| Formula | Space group | Functional | Result |
|---|---|---|---|
| monoclinic CsLiFe₂Cl₈ | C2/m, no. 12 | r²SCAN+U+rVV10 | cesium 5p occupation number per atom 6.0; occupied Cs 5p band centre relative to the VBM -5.99 eV; iron 3d occupation number per atom 5.8; occupied Fe 3d band centre relative to the VBM -5.25 eV; chlorine 3p occupation number per atom 5.6; occupied Cl 3p band centre relative to the VBM -1.44 eV |
| rhombohedral MgAg₁₂Zn₆ | R3̄, no. 148 | r2SCAN | theoretical bandgap 0.00 eV |
| orthorhombic SrRuIn₄ | Cmcm, no. 63 | r2SCAN | ruthenium 4d occupation number per atom 7.7; EF-referenced center of mass of the occupied Ru 4d partial DOS -1.52 eV; indium 5s occupation number per atom 1.2; EF-referenced center of mass of the occupied In 5s partial DOS -5.30 eV; indium 5p occupation number per atom 2.1; EF-referenced center of mass of the occupied In 5p partial DOS -2.68 eV |
| CaIrO4 | Pc | HSE06 | me* 1.80 m_e |